With HSE06, we obtain for P on Dy's site in Dy2O3 (Ia-3) (site 24d at 0.28 0 0.25) (remark: further charges may be stable; 4f levels left out) a charge-state transition level (+2/0) referenced to the VBM of 3.76 eV and a charge-state transition level (+2/0) under the CBM of 1.73 eV. With HSE06, we obtain for Mo-site Mn (MnMo) in α-dibismuth trimolybdenum dodecaoxide (4e site (0.26, 0.13, 0.8)) a charge-state transition level (+1/0) referenced to the VBM of 0.72 eV, a charge-state transition level (+1/0) under the CBM of 2.96 eV, a charge-state transition level (0/-1) referenced to the VBM of 1.17 eV, a charge-state transition level (0/-1) under the CBM of 2.51 eV, a charge-state transition level (-1/-2) referenced to the VBM of 2.00 eV and a charge-state transition level (-1/-2) under the CBM of 1.68 eV. With r2SCAN with HSE06 band edges, we obtain for a vacant Zn site (VZn) in MgZn₇Se₈ (F4̄3m) (4b position, fractional coordinates 0.5, 0.5, 0.5) a charge-state transition level (-1/-2) referenced to the VBM of 1.10 eV and a charge-state transition level (-1/-2) under the CBM of 1.39 eV. With r2SCAN with HSE06 band edges, we obtain for Cu-site Mg (MgCu) in Cu₂In₂TeS₃ (C2) a charge-state transition level (+1/0) referenced to the VBM of 1.03 eV and a charge-state transition level (+1/0) under the CBM of 0.01 eV. With HSE06, we obtain for W-site Re paired with S-site C (ReW–CS) in 2H-tungsten(IV) sulfide (P6₃/mmc) (remark: at or just beyond a band edge in HSE06) a charge-state transition level (+1/0) referenced to the VBM of 0.01 eV and a charge-state transition level (+1/0) under the CBM of 1.50 eV. Calculations on P on S's site in Bi3In4S10 (P-1) (site 2i at 0.37 0.52 0.9) with HSE06 yield a charge-state transition level (+3/-1) referenced to the VBM of 0.59 eV and a charge-state transition level (+3/-1) under the CBM of 0.99 eV. With HSE06, we obtain for O-site F (FO) in β-RbSmMo₂O₈ (on the 8d position, fractional coordinates 0.24, 0.41, 0.68) (remark: 4f levels left out) a charge-state transition level (+1/0) referenced to the VBM of 3.64 eV and a charge-state transition level (+1/0) under the CBM of 1.47 eV. Calculations on a vacant As site (VAs) in BaAs₂O₆ (C2/c) (4e site (0, 0.69, 0.25)) with HSE06 yield a charge-state transition level (+1/0) referenced to the VBM of 2.14 eV, a charge-state transition level (+1/0) under the CBM of 2.86 eV, a charge-state transition level (0/-1) referenced to the VBM of 2.80 eV, a charge-state transition level (0/-1) under the CBM of 2.20 eV, a charge-state transition level (-1/-2) referenced to the VBM of 2.84 eV and a charge-state transition level (-1/-2) under the CBM of 2.16 eV. Calculations on As-site O paired with Al-site Be (OAs–BeAl) in zinc-blende aluminium arsenide (F4̄3m) with r²SCAN (remark: the host may rearrange around Be_Al–O_As(-2); at or just beyond a band edge in HSE06) yield a charge-state transition level (0/-2) referenced to the VBM of 1.90 eV. Calculations on the S self-interstitial (Sᵢ) in wurtzite zinc monosulfide with r2SCAN with HSE06 band edges yield a charge-state transition level (+2/+1) referenced to the VBM of 0.00 eV, a charge-state transition level (+2/+1) under the CBM of 3.44 eV, a charge-state transition level (+1/0) referenced to the VBM of 0.64 eV, a charge-state transition level (+1/0) under the CBM of 2.79 eV, a charge-state transition level (0/-2) referenced to the VBM of 3.12 eV and a charge-state transition level (0/-2) under the CBM of 0.31 eV. With r²SCAN, we obtain for Si-site Ga paired with Si-site Ga (GaSi–GaSi) in α-quartz silicon(IV) oxide a charge-state transition level (0/-1) referenced to the VBM of 0.57 eV and a charge-state transition level (-1/-2) referenced to the VBM of 2.50 eV. With r2SCAN with HSE06 band edges, we obtain for Fe on Sc's site in Sc2SeS2 (Immm) a charge-state transition level (+1/0) referenced to the VBM of 0.12 eV, a charge-state transition level (+1/0) under the CBM of 2.00 eV, a charge-state transition level (0/-1) referenced to the VBM of 1.14 eV and a charge-state transition level (0/-1) under the CBM of 0.99 eV. Calculations on Mg-site Sc (ScMg) in perovskite potassium trifluoromagnesate (Pm3̄m) with HSE06 yield a charge-state transition level (+1/0) referenced to the VBM of 7.98 eV and a charge-state transition level (+1/0) under the CBM of 1.63 eV. With HSE06, we obtain for a vacant Ga site (VGa) in cubic gallium(III) antimonide a charge-state transition level (-1/-2) referenced to the VBM of 0.27 eV, a charge-state transition level (-1/-2) under the CBM of 0.49 eV, a charge-state transition level (-2/-3) referenced to the VBM of 0.40 eV and a charge-state transition level (-2/-3) under the CBM of 0.35 eV. With PBE0, we obtain for the O self-interstitial paired with O-site Cl (Oᵢ–Cl_O) in sapphire (aluminum(III) oxide) (remark: Cl_O–O_i(+5) can rearrange into a lower defect; Cl_O–O_i(+5) has rearranged away from the named sites; Cl_O–O_i(+5) may not be converged) a charge-state transition level (+5/+2) referenced to the VBM of 0.43 eV. With HSE06, we obtain for Si on N's site in SrNH (Pnma) (remark: further charges may be stable) a charge-state transition level (+3/+1) referenced to the VBM of 1.71 eV, a charge-state transition level (+3/+1) under the CBM of 1.46 eV, a charge-state transition level (+1/-1) referenced to the VBM of 1.72 eV and a charge-state transition level (+1/-1) under the CBM of 1.45 eV. Calculations on a vacant P site (VP) in MgCdSi₂P₄ (I4̄) with HSE06 yield a charge-state transition level (+3/+2) referenced to the VBM of 0.37 eV, a charge-state transition level (+3/+2) under the CBM of 1.75 eV, a charge-state transition level (+2/+1) referenced to the VBM of 0.37 eV, a charge-state transition level (+2/+1) under the CBM of 1.74 eV, a charge-state transition level (+1/0) referenced to the VBM of 1.03 eV and a charge-state transition level (+1/0) under the CBM of 1.08 eV. With HSE06, we obtain for a vacant P site (VP) in P₂S₇ (P2₁/c) (4e site (0.34, 0.71, 0.82)) (remark: From another starting structure this defect rearranged the whole cell, so a lower form exists, its energies are upper limits, and its levels may be wrong) a charge-state transition level (+1/0) referenced to the VBM of 1.52 eV, a charge-state transition level (+1/0) under the CBM of 1.44 eV, a charge-state transition level (0/-1) referenced to the VBM of 1.57 eV and a charge-state transition level (0/-1) under the CBM of 1.39 eV. With HSE06, we obtain for N on O's site in Hf3SnO8 (P2) (site 2e at 0.23 0.92 0.33) a charge-state transition level (+1/0) referenced to the VBM of 1.28 eV, a charge-state transition level (+1/0) under the CBM of 4.23 eV, a charge-state transition level (0/-1) referenced to the VBM of 2.50 eV and a charge-state transition level (0/-1) under the CBM of 3.01 eV. Calculations on F-site S (SF) in CsAu₂F₇ (C2/c) (4e site (0, 0.68, 0.25)) with HSE06 yield a charge-state transition level (+1/0) referenced to the VBM of 2.02 eV, a charge-state transition level (+1/0) under the CBM of 1.99 eV, a charge-state transition level (0/-1) referenced to the VBM of 3.20 eV and a charge-state transition level (0/-1) under the CBM of 0.81 eV. Calculations on Li-site Mg (MgLi) in Li₂PdO₂ (Immm) with DD-RSH-CAM (remark: further charges may be stable) yield a charge-state transition level (+1/0) referenced to the VBM of 3.07 eV and a charge-state transition level (+1/0) under the CBM of 1.78 eV. Calculations on Te-site N (NTe) in Ag₂GaAlTe₄ (I4̄) with HSE06 yield a charge-state transition level (0/-1) referenced to the VBM of 0.05 eV and a charge-state transition level (0/-1) under the CBM of 1.59 eV. Calculations on a vacant Ca site (VCa) in dicalcium stannate (Pbam) with r2SCAN with HSE06 band edges (remark: further charges may be stable) yield a charge-state transition level (-1/-2) referenced to the VBM of 1.64 eV and a charge-state transition level (-1/-2) under the CBM of 2.85 eV. Calculations on Te-site Sb (SbTe) in CaTiTeO₆ (P312) with r2SCAN with HSE06 band edges (remark: further charges may be stable) yield a charge-state transition level (0/-1) referenced to the VBM of 1.37 eV and a charge-state transition level (0/-1) under the CBM of 2.92 eV. With DD-RSH-CAM, we obtain for interstitial Ti (Tiᵢ) in monoclinic hafnium(IV) oxide (P2₁/c) a charge-state transition level (+4/+3) referenced to the VBM of 2.76 eV, a charge-state transition level (+4/+3) under the CBM of 4.11 eV, a charge-state transition level (+3/+2) referenced to the VBM of 3.96 eV, a charge-state transition level (+3/+2) under the CBM of 2.91 eV, a charge-state transition level (+2/+1) referenced to the VBM of 4.88 eV and a charge-state transition level (+2/+1) under the CBM of 1.99 eV. With r2SCAN+rVV10 with HSE06 band edges, we obtain for a vacant Ac site (VAc) in Cs₂Ac₂ZrSe₆ (C2/m) (remark: further charges may be stable) a charge-state transition level (+3/+1) referenced to the VBM of 0.55 eV, a charge-state transition level (+3/+1) under the CBM of 2.14 eV, a charge-state transition level (+1/-1) referenced to the VBM of 1.03 eV, a charge-state transition level (+1/-1) under the CBM of 1.66 eV, a charge-state transition level (-1/-3) referenced to the VBM of 1.42 eV and a charge-state transition level (-1/-3) under the CBM of 1.26 eV. With HSE06, we obtain for As vacancy in MgAs2 (I4122) a charge-state transition level (+1/-1) referenced to the VBM of 1.12 eV and a charge-state transition level (+1/-1) under the CBM of 0.37 eV. With HSE06, we obtain for a vacant Ga site (VGa) in ZnGaAsS (R3m) (remark: further charges may be stable) a charge-state transition level (+1/-1) referenced to the VBM of 0.76 eV, a charge-state transition level (+1/-1) under the CBM of 1.16 eV, a charge-state transition level (-1/-2) referenced to the VBM of 0.82 eV, a charge-state transition level (-1/-2) under the CBM of 1.10 eV, a charge-state transition level (-2/-3) referenced to the VBM of 1.43 eV and a charge-state transition level (-2/-3) under the CBM of 0.49 eV. With r2SCAN with HSE06 band edges, we obtain for W on Sb's site in LaPdSbO6 (P312) a charge-state transition level (0/-1) referenced to the VBM of 3.00 eV and a charge-state transition level (0/-1) under the CBM of 0.55 eV. With r2SCAN with HSE06 band edges, we obtain for O vacancy in BaLa2O4 (Fd-3m) (remark: further charges may be stable) a charge-state transition level (+2/+1) referenced to the VBM of 2.66 eV, a charge-state transition level (+2/+1) under the CBM of 2.18 eV, a charge-state transition level (+1/0) referenced to the VBM of 4.02 eV and a charge-state transition level (+1/0) under the CBM of 0.82 eV. Calculations on O-site N paired with O-site N (NO–NO) in zircon-type ZrSiO₄ with PBE0 (remark: N_O–N_O(+4) may not be converged; the host may rearrange around N_O–N_O(+3); the host may rearrange around N_O–N_O(+4)) yield a charge-state transition level (+4/+3) referenced to the VBM of 1.12 eV. Calculations on a vacant Zn site (VZn) in AgZnInSe₃ (Cm) with r2SCAN+rVV10 with HSE06 band edges (remark: further charges may be stable) yield a charge-state transition level (-1/-2) referenced to the VBM of 0.52 eV and a charge-state transition level (-1/-2) under the CBM of 0.43 eV.